Computed values

compound  symmetry  system  theory  remark  result  experiment
Ga2S3  #109  -  GGA-PBEsol  -  static relative permittivity 7.8  Ga2S3 (γ, F-43m): static permittivity 7.5 (298 K, infrared reflectivity)
BrCl5InLiNa2  #1  -  r²SCAN  -  static relative permittivity 6.4  -
Cu3Au-type Cu3Pt  -  +3% uniaxial strain parallel to [110]  BLYP  -  DOS within ~0.2 eV of E_F 0.415 states/eV per atom; mean magnitude of the group velocity on the Fermi surface 6.293 10⁵ m/s; strain energy per atom 3.983 meV atom⁻¹; uniaxial stress (tension positive) 2.722 GPa  -
Ag3Cu  #221  -  PET-OMAD-S (machine-learned potential)  -  cell volume per atom 15.4 Å³ per atom  -
D022 Al3V  -  +0.5% biaxial strain parallel to (110)  HISS  -  strain energy per atom 0.789 meV atom⁻¹; mean in-plane stress (negative in compression) 1.761 GPa  -
2H-VS2  P63/mmc  -  BEEF-vdW  -  minimum optical phonon frequency ω_min at the Γ point (imaginary modes negative) 23.32 cm-1  -
Lu2Ni3Rh  #166  -  HSE  without LO-TO splitting  highest Γ-point phonon frequency 283 cm-1  -
IrMo  #123  -  HSE12s  -  minimum optical phonon frequency ω_min at the Γ point (imaginary modes negative) 143.5 cm-1  -
fergusonite O4TaY  #15  under 1.5 GPa  HSE  -  minimum optical phonon frequency ω_min at the Γ point (imaginary modes negative) 119.1 cm-1  -
AlIn2Se2P2  C2/m  -  HSE  -  cell volume per atom 22.2 Å³ per atom  -
AgAuInSn  #119  -  MACE-MPA-0 (machine-learned potential)  -  formation energy per atom -0.02 eV/atom  -
GeLa3Te2  #164  -  GGA-PBEsol  -  room-temperature resistivity 32.2 uOhm cm  -
O2V(R)  -  +1.5% biaxial strain parallel to (110)  GGA-PBEsol  -  calculated energy gap 0.00 eV  unstrained VO2 (monoclinic, P21/c): band gap 0.7 eV (low-temperature semiconducting phase)
CaFe2Al3  P4/mmm  -  MACE-MPA-0 (machine-learned potential)  without LO-TO splitting  highest Γ-point phonon frequency 278 cm-1  -
Mg5Zn2O7  I4/mmm  -  HSE  -  calculated E_g^dir 5.278 eV  -
FeSi2  #225  -  r²SCAN  -  cell length a 5.343 Å; D_calc 4.877 g/cm³; mean NN distance 2.314 Å; smallest first-neighbour distance of silicon 2.314 Å; maximum first-shell bond length around silicon 2.314 Å  a = 5.43 Å (γ, cubic CaF2 type, metastable phase); FeSi2 (β, orthorhombic, Cmce): density 4.93 g/cm³ (X-ray)